First-principles data

| Crystal | Symmetry | Theory | Remark | Result |
|---|---|---|---|---|
| Cr3Sc2S12(001) | C2/m | r2SCAN | may be polar | E_surf 0.28 J/m2 |
| Ru3Te5 | Cmc21 | r2SCAN+rVV10 | - | mean atomic volume 22.3 Å³ per atom |